Computed values

rhombohedral AuIrS2 (R-3m, No. 166) | PBEsol | average volume per atom 18.9 Å³ per atom
hexagonal Sc3In (P63/mmc, No. 194), with the lattice vectors of Ti3In | r2SCAN | softest optical mode frequency at q = 0 (negative if unstable) 82.83 1/cm
rhombohedral Na2ZnSnCl6 (R3, No. 146), with the lattice vectors of Na2CdSnCl6 | LDA | calculated band-gap energy 2.73 eV
rhombohedral TlGaF6 (R-3, No. 148) | RS-DDH+SOC | calculated band-gap energy 7.09 eV